Computed values

[DFT-r2SCAN] ruthenium (Ru) (Fm-3m): bulk modulus = 332 GPa [experiment: Ru (hcp, P63/mmc): bulk modulus = 320.8 GPa]
[PET-MAD-S 1.6 (machine-learned potential)] Sc2Zr2Al3 (P6/mmm): elastic constant C44 = 51.54 GPa
[DFT-PBEsol] LiPb (P4/mmm): calculated band gap = 0.00 eV
[PET-OMat-S (machine-learned potential)] Ca4Sc2Mn2O11 (P4/mmm) (remark: not the ground state): bulk modulus = 133 GPa
[PBE+D3(BJ)] ordered W0.75Mo0.25Te2 (Pm), +1.5% uniaxial strain parallel to [001]: lattice constant a = 6.268 Å, lattice constant b = 3.479 Å, lattice constant c = 13.67 Å, density = 9.296 g/cm³, mean distance to the nearest neighbour = 2.744 Å, shortest distance from Te to its first shell of neighbours = 2.710 Å
[GFN1-xTB (tight binding)] silicon carbide (SiC) (Pmm2), (100) biaxial strain, ε = +4.5% (remark: doubtful: it relaxed to a cell whose proportions differ from the given one's by over 8%): density of states within about 0.4 eV of the Fermi level = 0.327 states/eV per atom, energy relative to the unstrained cell = 37.30 meV/atom, mean in-plane stress, positive in tension = 9.265 GPa
[DFT-PBEsol] CuCo3PtNi3 (P-4m2): density of states within about 0.2 eV of the Fermi level = 1.150 states/eV per atom, spin polarisation near the Fermi level = -68.54 %, largest spin moment on one atom = 1.772 μB
[optB88-vdW] Ga2AlN3 (Immm), -0.5% uniaxial strain parallel to [001]: hole mass (harmonic mean over directions) = 0.581 m_e
[GW (G0W0@PBE)] tetragonal PbTiO3 (P4mm): calculated band gap = 3.79 eV
[PET-OMat-S (machine-learned potential)] CdCoTe2 (R3m) (remark: not the ground state): formation energy = -0.06 eV/atom
[DFT-r2SCAN] LiCoGa2 (Fm-3m): elastic constant C44 = 103.3 GPa, Poisson's ratio (Hill average) = 0.291, longitudinal speed of sound in a polycrystal = 5.407 km/s, transverse speed of sound in a polycrystal = 2.935 km/s, elastic Debye temperature = 421.8 K
[WC] BN (Fm-3m): bulk modulus = 384 GPa [experiment: BN (zinc blende, F-43m): bulk modulus = 400 GPa (300 K, adiabatic, derived from elastic constants)]